Calculated properties

Formula  Symmetry  Case  Functional  Remark  Result
gaseous Al(NEt2)  -  name: (diethylamido)aluminium  binary-encounter-Bethe (BEB) theory on Hartree-Fock orbitals with an ωB97M-V threshold  this method missed its lab check  maximum of the total ionization cross section σ$_{ion}$(E) for electron collisions 16.3 Å²
pre-reactive complex for the protonolysis reaction WCl$_5$ + CH$_3$CH$_2$OH → W(CH$_3$CH$_2$O)Cl$_4$ + HCl in the gas phase  -  spin doublet  PBE0-D3(BJ)//ωB97X-D3(BJ)  not checked against measurements; strong spin-orbit coupling is left out  relative enthalpy at 298 K (vs. separated reactants) -82.3 kJ/mol
amorphous Ga-Zn-O with Ga:Zn = 1:2  -  O atom (neighbours Zn at 1.88 Å (which has 4 O), Zn at 1.89 Å (3 O), Zn at 1.91 Å (4 O); 3.21 Å from the defect) at an O vacancy (charge 0; the missing O was bonded to 1 Ga and 3 Zn; nearest metals Zn at 1.6 Å, Zn at 1.7 Å, Ga at 1.8 Å, Zn at 2.3 Å and Zn at 3.5 Å)  LAK on r2SCAN geometries  such values missed their lab check; a learned potential made the glass  nuclear quadrupole coupling constant C_Q of ¹⁷O 4.30 MHz; quadrupolar asymmetry 0.31
bare Pt(111)  -  O atom (in C5MoO5; bonded to C; O-C 1.13 Å) of reacted Mo(CO)6 (split into C5MoO5 (on Pt) and CO (on Pt)), coverage 0.94 per nm²  r2SCAN+rVV10  other products may be lower  height above the topmost non-hydrogen atom of the adsorbate-free surface 5.3 Å
free-standing (110) slab of tetragonal (P42/nmc) HfO$_2$ with 8 cation layers  -  hkl relative to a 3.6 Å × 3.6 Å × 5.2 Å cell, unpassivated  r2SCAN+rVV10  not checked against measurements; it may have no barrier to the lower form; only metastable  effective co-ordination number of cation layer 1, counting inwards from the face whose vacuum level is higher 4.9; effective co-ordination number of cation layer 2, counting inwards from the face whose vacuum level is higher 6.3; effective co-ordination number of cation layer 3, counting inwards from the face whose vacuum level is higher 6.6; effective co-ordination number of cation layer 4, counting inwards from the face whose vacuum level is higher 6.6; effective co-ordination number of cation layer 5, counting inwards from the face whose vacuum level is higher 6.7; effective co-ordination number of cation layer 6, counting inwards from the face whose vacuum level is higher 6.5
quartz (silica)  P3$_2$21  pair made of fluorine at the oxygen position and magnesium at the silicon position (F$_{\mathrm{O}}$–Mg$_{\mathrm{Si}}$), most favourable atomic arrangement for each defect charge  HSE06  not checked against measurements  trace of the relaxation volume tensor for q = -1, E$_F$ at the VBM 19.4 Å^3; defect relaxation volume in charge state -1 at E$_F$ = E$_{CBM}$ 2.6 Å^3; sensitivity of the defect formation energy to biaxial tensile strain in the (001) plane, charge state -1, electron chemical potential at the VBM -87 meV/%; rate of change of the formation energy with uniaxial-stress tensile strain along [100], q = -1, Fermi energy at the valence band edge, lowest value over orientations -62 meV/%; formation energy change per unit tensile strain under [100] uniaxial stress, highest value over orientations, q = -1, E$_F$ at the valence band maximum -6 meV/%
Ge(100)-(2×1) slab with one OH at the same end of every dimer in a row and one H at the opposite end  -  surface O atom (bonded to H and Ge, and to Zn of the adsorbate; 0.1 Å below the adsorbate-free surface's top heavy atom) beside the adsorbed product of the step O-H* + ZnEt2 → O-ZnEt* + C2H6, adsorbed at an areal density of 0.78/nm²  r2SCAN ΔSCF on r2SCAN+rVV10 geometries  its lab check passed, but had no case like this; the product may have lower forms  O 1s core ionization energy (relative to the vacuum level of the surface with no adsorbate, calibrated using one experimental peak) 536.59 eV
Si(110) surface capped with one H per outermost atom and then modified by adding HF at an areal density of 4.8 nm⁻²  -  recoil ejection of SiF3 from the surface, surface-normal impulse toward the vacuum on all of SiF$_3$, linked to the slab by 1 Si–Si bond, its Si located 1.43 Å below the uppermost atom, 1.25 nm² cell at 0 K  r2SCAN+rVV10 on r2SCAN geometries  the same calculation in r2SCAN missed its lab check on differences between elements' cohesive energies  energy cost of removing a neutral SiF$_3$ group with both fragment and surface held rigid 3.39 eV
reaction Rh(acac)(cod)* → Rh(acac)* + cod* on Rh(111) precovered with 5.7 CO per nm²  -  1.57 nm² cell, acac: acetylacetonate, cod: 1,5-cyclooctadiene  optB88-vdW//rev-vdW-DF2  the same calculation in rev-vdW-DF2 missed its lab check on clean surfaces' barriers; the clean surface's value is doubtful; only an estimate, as no saddle converged; it binds differently on the clean surface  ΔΔE_TS (covered − clean, each vs. gas phase) 0.44 eV
regular Zr-O bond near the interface of orthorhombic Hf$_{0.5}$Zr$_{0.5}$O$_2$(100) on amorphous SiO$_2$  -  0.6 Å into the orthorhombic Hf0.5Zr0.5O2 from interface 1, total charge 0, reaction: Zr-O + H2 → Zr-H + H-O  r2SCAN + transition-state theory with a kT/h prefactor  one path at one site in one model; not checked against measurements  log10 of the forward rate constant (s⁻¹) from the ZPE-corrected barrier at 125 °C -8.5; log10 of the forward rate constant (s⁻¹) from the ZPE-corrected barrier at 400 °C 0.4; log10 of the ZPE-corrected reverse rate constant in s⁻¹ at 125 °C 3.8; log10 of the ZPE-corrected reverse rate constant in s⁻¹ at 400 °C 7.8
amorphous In-Zn-O with In:Zn = 1:3  -  O atom (bonded to 4 Zn; 3.81 Å from the defect) at interstitial H (charge +1; as a hydroxyl; nearest metals Zn at 2.4 Å, Zn at 2.4 Å, Zn at 2.6 Å, Zn at 2.6 Å and In at 2.6 Å)  HSE06 on r2SCAN geometries  such values missed their lab check; a learned potential made the glass  nuclear quadrupole coupling constant C_Q of ¹⁷O -2.15 MHz
stepped (000$\bar{1}$) surface of 4H-SiC (bilayer step height), all other surface sites capped by H  -  reaction SiH2Cl* + H* → SiH2* + HCl(g) (elimination from an adsorbed fragment; the group's Cl leaves with the other site's H, and its Si atom bonds to that site) at an atom of a step's edge and a top atom bonded to it (Si-SiH2Cl and C-H), in-plane supercell area 2.62 nm²  ωB97M-V//r2SCAN+rVV10  not checked against measurements  ΔE to the non-interacting products (reaction energy) 3.08 eV; reaction energy ΔE before by-product desorption, products adsorbed 2.81 eV; desorption energy of the gaseous product 0.27 eV
HfF$_3$-OSi(OH)$_3$ + HF$_2$⁻ reaction in water (Hf–O bond breaking, Hf silicate cluster model)  -  3 additional explicit waters, etchant concentration 1 mol/L, via initial coordination of the entering group to the metal  ωB97M-V/C-PCM//B3LYP-D4  this method missed its lab check; the change with temperature is unreliable; the metal has fewer neighbors than in many solids, so may react far more easily than its film; the metal may hold too few waters; ωB97M-V's barriers on metals are below measured ones; forms with a further bridge, which can be much lower, were left out  log10 of the per-bond transition state theory rate in s⁻¹ at 80 °C in 1 M etchant 6.9
elementary step SiHI$_2$* → SiI$_2$* + H* on RuSi(110) (CsCl structure, Ru/Si termination) precovered with 10.3 Si nm⁻²  -  slab cell with a surface area of 0.97 nm²  harmonic transition-state theory on RPBE//rev-vdW-DF2  the saddle has no imaginary mode on a rigid slab; the barrier may be too low, as DFT didn't follow the whole path  log₁₀ of the forward rate constant k$_f$ (s⁻¹) at 200 °C 2.2; log₁₀ of the forward rate constant k$_f$ (s⁻¹) at 300 °C 4.0; log₁₀ of the forward rate constant k$_f$ (s⁻¹) at 400 °C 5.2; log10 k$_b$ (s⁻¹ per site, unit coverages) at 300 °C -2.0
clean Cu(100) surface  -  C atom (bonded to H and 2 C, and to Cu of the surface) of intact adsorbed hexafluoroacetylacetone (enol), adsorbed at an areal density of 0.99/nm²  r2SCAN ΔSCF on r2SCAN+rVV10 geometries  not checked against measurements  core-level C 1s binding-energy shift (relative to C bonded to H and 2 C in gaseous Hhfac, after adding the adsorbate-free surface's work function) -2.86 eV; initial-state part of the C 1s shift (relative to C bonded to H and 2 C in gaseous Hhfac, after adding the adsorbate-free surface's work function) 0.04 eV; final-state (screening) part of the C 1s shift (relative to C bonded to H and 2 C in gaseous Hhfac, after adding the adsorbate-free surface's work function) -2.90 eV
non-crystalline Al$_2$O$_3$ with F, in reconstructed form  -  one impact of a neutral 25 eV Ar atom, perpendicular impact on a slab at 0 K, lateral offsets of 0.41 Å from Al lying 1.6 Å below the uppermost host atom and 1.94 Å from O lying 0.8 Å below it, depth negative above that atom  r2SCAN molecular dynamics  one trajectory, not a mean; a learned potential made the glass  E$_{kin}$ of the projectile at 1.2 fs 25.05 eV; E$_{kin}$ of the projectile at 7.1 fs 24.99 eV; E$_{kin}$ of the projectile at 13 fs 24.31 eV; E$_{kin}$ of the projectile at 19 fs 20.77 eV; E$_{kin}$ of the projectile at 25.4 fs 7.70 eV; E$_{kin}$ of the projectile at 28.3 fs 2.63 eV
vacuum-separated ZrO$_2$ ($\bar{1}$11) slab containing 6 cation layers and constructed from the monoclinic structure (space group P21/c)  -  clean surfaces, 2 Gd substituting for Zr and 1 O vacancy per 44 Å² cell, dopants in the subsurface (second) cation layer  LDA on r2SCAN+rVV10 geometries  not checked against measurements; includes a move of the O vacancy to the surface  energy to dissolve cubic bixbyite Gd$_2$O$_3$ in the host and precipitate monoclinic ZrO$_2$ -0.025 eV per Gd; change in the vacuum level difference across the slab relative to the undoped slab (surface closer to the dopants minus surface farther away) -0.32 eV
BeO (beryllium oxide)  P6$_3$mc  wurtzite, (0001)[2$\bar{1}$$\bar{1}$0] shear, all other stress components relaxed  r2SCAN  -  elastic strain energy per atom at a shear strain of 21% 124.7 meV per atom; elastic strain energy per atom at a shear strain of 24.5% 163.6 meV per atom; elastic strain energy per atom at a shear strain of 28% 204.9 meV per atom; elastic strain energy per atom at a shear strain of 31.5% 247.7 meV per atom; elastic strain energy per atom at a shear strain of 35% 290.7 meV per atom; elastic strain energy per atom at a shear strain of 38.5% 332.5 meV per atom
H$_3$PO$_4$-induced splitting of Si(OSiH$_3$)F$_2$-OSiH$_3$ (SiO$_2$ model cluster) at its Si–O bond under aqueous conditions  -  no additional explicit H2O molecules, 1 mol/L etchant, associative route  LC-ωPBE-D3(BJ)/SMD//B3LYP-D4  this method missed its lab check; the change with temperature is unreliable  log10 of the per-bond transition state theory rate in s⁻¹ at 80 °C in 1 M etchant 2.8; log10 of the per-bond transition state theory rate in s⁻¹ at 160 °C in 1 M etchant 2.8
MgO (magnesium oxide)  Fm$\bar{3}$m  pair made of nitrogen at the oxygen position and titanium at the magnesium position (N$_{\mathrm{O}}$–Ti$_{\mathrm{Mg}}$), charge -1, spin 1, about C2 symmetry, nucleus: Ti with 1 N at 2.08 Å and 5 O at 2.19 to 2.20 Å, part of the defect and with the most spin  HSE06  not checked against measurements  nuclear quadrupole coupling constant C$_Q$ of ⁴⁷Ti 34.4 MHz; η$_{EFG}$ 0.35
zinc-blende gallium phosphide  F$\bar{4}$3m  germanium in an interstitial position (Ge$_{\mathrm{i}}$), lowest-energy state along the hop path  PBEsol  a rival form or path lies close; not checked against measurements  relaxation volume in charge state 0 24.7 Å^3
additional rhenium atom in the amorphous Ta$_2$N matrix  -  geometry-optimized from the largest cavities, site average  PBEsol on r2SCAN geometries  not checked against measurements; a learned potential made the glass  formation energy in the Re-rich limit (bulk Re reference) 0.52 eV
amorphous In-Zn-O with In:Zn = 1:5  -  O atom (bonded to 1 In and 3 Zn; 3.71 Å from the defect) at an O vacancy holding two H (charge +2; as one H on metal and a hydroxyl; the missing O was bonded to 4 Zn; nearest metals Zn at 1.9 Å, Zn at 2.0 Å, Zn at 2.2 Å, Zn at 2.4 Å and Zn at 2.7 Å)  LAK on r2SCAN geometries  such values missed their lab check; a learned potential made the glass  nuclear quadrupole coupling constant C_Q of ¹⁷O 2.49 MHz
non-defective Si-O bond near the SiO$_2$-on-4H-SiC interface (polar faces, model 3)  -  0.2 Å into the amorphous SiO2 from interface 1, the Si face, (0001), of 4H-SiC against SiO2, total charge 0, reaction: Si-O + HF → Si-F + H-O  r2SCAN+rVV10  one path at one site in one model; not checked against measurements  energy change from the isolated neutral site and gaseous HF to the initial state -0.36 eV; transition-state energy, E$_{TS}$, with the bare neutral site and HF in the gas phase as the energy zero 0.37 eV; final-state energy relative to the isolated neutral site and gas-phase HF -1.19 eV